| Formula | Space group | Case | Functional | Remark | Result |
|---|---|---|---|---|---|
| reactant complex of the gas-phase insertion WH2Cp2 + SiF2 → WH(SiHF2)Cp2 | - | spin-zero state | r2SCAN-D4//ωB97X-D3(BJ) | not checked against measurements | enthalpy at 298 K relative to the separated reactants -59.5 kJ/mol |
| adsorbed SiH₄ → adsorbed SiH₃ + adsorbed H on Ru(0001) bearing 3.1 Me-amd ligands per nm² | - | 1.59 nm² cell, Me-amd: N,N'-dimethylacetamidinate | RPBE//rev-vdW-DF2 | - | reverse activation barrier from the separately adsorbed products 1.12 eV |
| MoH2Cp2 adsorbed on Si-terminated tetragonal MoSi2(112) precovered with 4.8 CH3 per nm² | - | 1.65 nm² cell | r2SCAN+rVV10//rev-vdW-DF2 | a rough estimate, and no saddle | energy to press the molecule through the layer, relative to the gas 0.20 eV |
| an isolated pair of neutral Lu and Re atoms | - | lowest electronic state found, head-on collision, by centre-of-mass energy | scalar-relativistic r2SCAN | not checked against measurements; lacks spin-orbit coupling, which matters here | distance of closest approach (at 1 eV) 1.847 Å; distance of closest approach (at 3 eV) 1.761 Å; distance of closest approach (at 10 eV) 1.605 Å; distance of closest approach (at 30 eV) 1.413 Å; distance of closest approach (at 100 eV) 1.183 Å |
| alpha-quartz GeO2 | P3121 | Mg migration by the interstitial mechanism, path: the lowest for long-range travel along one line, charge +2 | HSE06 | not checked against measurements | migration barrier 0.08 eV |
| prereaction complex for the ligand exchange PtF₆(g) + Al(CH₃)₂Cl(g) → PtClF₅(g) + Al(CH₃)₂F(g) | - | spin triplet | PBE0-D3(BJ)//ωB97X-D3(BJ) | not checked against measurements; strong spin-orbit coupling is left out | enthalpy at 298 K relative to the separated reactants -320.5 kJ/mol |
| amorphous indium gallium zinc oxide with an atomic ratio of In:Ga:Zn = 2:1:1 | - | O atom (bonded to 3 In and 1 Zn; 2.71 Å from the defect) at an O vacancy with one H 2.3 Å away (charge -1; as H on metal; the missing O was bonded to 1 In, 1 Ga and 1 Zn; the metals nearest to the vacant site are Ga at 1.6 Å, In at 1.8 Å, Zn at 2.6 Å, Zn at 2.9 Å and Ga at 3.4 Å) | r²SCAN | such values missed their lab check; a learned potential made the glass; metals trap two of the electrons, and in HSE06 such forms are almost never as stable as charge +1 | quadrupole coupling C_Q of ¹⁷O 1.15 MHz; field-gradient asymmetry η 0.42 |
| amorphous In-Zn oxide (In:Zn = 1:3) | - | Zn atom (bonded to 4 O at 1.94 to 2.07 Å) (the lower in coupling of 2 such), defect-free, quenched sample 5 | HSE06 on r2SCAN geometries | such values missed their lab check; a learned potential made the glass | quadrupole coupling C_Q of ⁶⁷Zn -16.1 MHz |
| clean GaAs (111)B substrate with the (2×2) surface structure | - | reaction Sb(CH3)3(g) → Sb(CH3)2* + CH3* (dissociative adsorption) at two atoms of one trimer (bare As and bare As), 1.66 nm² surface cell | r2SCAN+rVV10 | other bonds change too | zero-point correction to the reaction energy (from the separated reactants to the product) 0.05 eV |
| single interstitial Co atom in a-ZrSiO₄ | - | q = +2, average of the lowest-energy sites of the cells | r²SCAN | this method missed its lab check; a learned potential made the glass | distance from Co to its nearest atom 1.88 Å |
| Si(100)-(2×1):H (one H per dimer atom) | - | reaction Si-H* + Ge(OEt)4 → Si-Ge(OEt)3* + EtOH (ligand exchange on a hydrogen-ended surface), 1.18 nm² supercell | transition-state theory on HSE06-D3(BJ)//r2SCAN+rVV10 | not checked against measurements; crowded by its periodic images | log10 of the rate constant of crossing the barrier in s⁻¹ (from the adsorbed state, 100 °C) -6.2; log10 of the rate constant of crossing the barrier in s⁻¹ (from the adsorbed state, 200 °C) -2.2; log10 of the rate constant of crossing the barrier in s⁻¹ (from the adsorbed state, 300 °C) 0.4; log10 of the rate constant of crossing the barrier in s⁻¹ (from the adsorbed state, 400 °C) 2.3 |
| the reaction MoOCl4(g) + 2 HCOOH(g) → Mo(s) + 2 CO2(g) + 1/2 O2(g) + 4 HCl(g) | - | - | CCSD(T) with measured sublimation enthalpies | - | reaction enthalpy at 298 K 1.36 eV |